a single Ta adatom on Cu(100) under 3% of biaxial tension by r2SCAN+rVV10 (remark: not checked against measurements; the adatom is metastable, as it's lower once it enters or rearranges the surface; functionals disagree on its spin) -> minimum activation energy for surface diffusion by hopping 0.706 eV, surface exchange barrier 0.232 eV